r2SCAN predicts that AgAu7Ga3 [C2/m] has a states at the Fermi level of 0.30 per eV per atom.